First-principles data

DD-RSH-CAM run on tungstic oxide (space group P21/c, monoclinic), H_O, on the 4e site with 2 W neighbours at a mean 1.91 Å finished: nearest-neighbour H–W distance, charge state +1 = 1.91 Å, H off-site displacement, q = +1 = 0.09 Å, nearest-neighbour H–W distance, charge state 0 = 1.93 Å, H off-site displacement, q = 0 = 0.14 Å
HISS + transition-state theory with r2SCAN prefactors run on an O vacancy in amorphous InGaZnO4 (cooled at 270 K/ps), mean over samples (remark: a learned potential made the glass; not checked against measurements) finished: activation energy of the defect diffusion coefficient, charge +2, 100–400 °C = 1.56 eV
PBEsol at r2SCAN's lattice run on corundum (aluminium oxide), C_Al-F_O associate, charge +2, C1 symmetry, local vibrational mode: the highest of 3 (remark: its lab check passed, but had no case like this) finished: harmonic vibrational wavenumber = 1401 cm-1
rev-vdW-DF2 run on SiClOH adsorbed on tetragonal MoSi2(110) with mixed Mo/Si termination (remark: this method missed its lab check) finished: reaction energy of formation from gaseous H2O, SiH4, HCl and H2 = -2.59 eV
CCSD(T)//ωB97X-D3(BJ) run on electron-impact ion-pair formation from gas-phase ZnFBr giving ZnBr⁺ and F⁻ (remark: not checked against measurements) finished: thermochemical threshold at 0 K = 10.55 eV
GGA-PBEsol run on wurtzite AlN with Mg on 4.17% of the cation sites and Hf on 4.17% of the cation sites, stress-free, one quasi-random Al44Mg2Hf2N48 cell (remark: the same calculation in r2SCAN+rVV10 missed its lab check) finished: high-frequency dielectric constant perpendicular to the c axis = 4.69, ε∞,∥ = 4.96
DD-RSH-CAM run on anatase titania, Mo_i (remark: a lower state may be missing; less sure for a partly filled d or f shell; a charge may not be stable; this method missed its lab check) finished: ε(4+/3+) − Ev = 3.62 eV, Ec − ε(4+/3+) = 1.04 eV, ε(3+/2+) − Ev = 3.69 eV, Ec − ε(3+/2+) = 0.97 eV
harmonic transition-state theory on rev-vdW-DF2 run on the reaction SiHCl2* → SiCl2* + H* on Mo(321) (remark: this method missed its lab check on barriers; a reactant or product has no intact minimum; further bonds break past the saddle) finished: log10 of the rate constant of the forward reaction in s⁻¹ at 200 °C = 12.5, log10 of the rate constant of the forward reaction in s⁻¹ at 300 °C = 12.6, log10 of the rate constant of the forward reaction in s⁻¹ at 400 °C = 12.7
harmonic transition-state theory on RPBE//rev-vdW-DF2 run on reaction Me-amd* → CH3NC(CH2)NCH3* + H* on Si-terminated IrSi(011) (axes b < a < c), Me-amd: N,N'-dimethylacetamidinate finished: log10 of the rate constant of the forward reaction in s⁻¹ at 200 °C = -2.0, log10 of the rate constant of the forward reaction in s⁻¹ at 300 °C = 0.6, log10 of the rate constant of the forward reaction in s⁻¹ at 400 °C = 2.4, log10 kb (s⁻¹ per site, unit coverages) at 300 °C = 9.9
LAK on r2SCAN geometries run on a-InGaZnO (In:Ga:Zn = 1:1:4), O atom (bonded to 2 In and 2 Zn; 3.24 Å from the defect) at interstitial H (charge +1; as a hydroxyl; nearest metals Zn at 2.4 Å, Ga at 2.5 Å, Zn at 2.7 Å, Zn at 2.7 Å and Zn at 2.7 Å) (remark: such values missed their lab check; a learned potential made the glass; includes a lasting rearrangement of the glass) finished: C_Q (e²qQ/h) of ¹⁷O = -2.13 MHz
RPBE on rescaled r2SCAN geometries run on Mo3Al (space group Pm-3n, cubic), V_Mo–O complex, O next to 1 Al and 3 Mo (remark: not checked against measurements) finished: Eb of interstitial O to the vacancy (no ZPE, Eb > 0 for attraction) = 2.06 eV, zero-point-corrected vacancy binding energy E_bind of interstitial O (ZPE from r2SCAN, positive when binding is favorable) = 2.10 eV
transition-state theory on HSE06-D3(BJ)//r2SCAN+rVV10 with a CCSD(T) cluster correction run on hydroxylated α-quartz SiO2(0001) (9.7 geminal silanols/nm²), etch step (*O)SiF3 + HBr(g) → *OH + SiBrF3(g) (HBr breaking the last Si-O back bond; once the site has reacted with 1 HF), 1.44 nm² cell (remark: r2SCAN+rVV10 missed its lab check on barriers) finished: log₁₀[r(1 Torr, 25 °C)/s⁻¹] for reaction from the gas phase (r per free site) = -25.2, log₁₀[r(1 Torr, 250 °C)/s⁻¹] for reaction from the gas phase (r per free site) = -13.5, log₁₀[r(1 Torr, 600 °C)/s⁻¹] for reaction from the gas phase (r per free site) = -7.2, log10 k (k in s⁻¹, reaction from the adsorbed state, 25 °C) = -18.5, log10 k (k in s⁻¹, reaction from the adsorbed state, 250 °C) = -5.3